vdW-DF2 run on CuZrGe [Pnma, orthorhombic] finished: DOS near E_F (about ±0.4 eV) = 0.445 states/eV per atom
DFT-HSE06 run on Pd5Te(100) [Cmmm, orthorhombic], thickness t = 8.1 Å finished: DOS near E_F (about ±0.2 eV) = 0.570 states/eV per atom
DFT-r2SCAN run on LuCa4B3O10 [Cm, monoclinic], substitutional aluminum on the boron site (AlB) (site 2 of 2), on 1 of 6 sublattice sites finished: lattice parameter a = 8.181 Å, unit-cell parameter b = 16.09 Å, lattice constant c = 3.474 Å, average bond length at the dopant site (3 nearest neighbors) = 1.719 Å, relative change in volume per atom = 2.438 %
DFT-PBEsol run on Fr2Se [Fm-3m] finished: volume per atom = 49.9 Å³ per atom
r²SCAN+rVV10 run on Ni5Pt6P(001) [Immm, orthorhombic], thickness t = 17.2 Å finished: work function = 5.30 eV
DFT-PBEsol run on SrSnF6 [Fm-3m], (001) surface, 17.5 Å film finished: IP = 9.11 eV
DFT-PBEsol run on Fe2CoPdNi2 [C2/m], (100) surface, 3.8 Å film finished: calculated band gap = 0.00 eV
r²SCAN+D3(BJ)-ATM run on Mo4TiHf3N4 [I4mm, tetragonal] finished: volume per atom = 12.8 Å³ per atom
r²SCAN+rVV10 run on Mn4OsSi [P2/m] finished: net magnetic moment μ = 2.12 μB per atom
DFT-PBEsol run on ZnAg6Ca2 [P-3m1, trigonal] (remark: without LO-TO splitting) finished: top zone-centre optical mode = 208 1/cm
DFT-PBEsol run on Au2HoSi2(100) [I4/mmm, tetragonal], thickness t = 8.5 Å finished: DOS near E_F (about ±0.2 eV) = 1.210 states/eV per atom, spin polarisation near the Fermi level = -66.11 %, maximum atom-resolved spin moment = 3.550 μB
DFT-HSE06 run on AlCuSSe [Cc, monoclinic] finished: closest atom–atom distance = 2.272 Å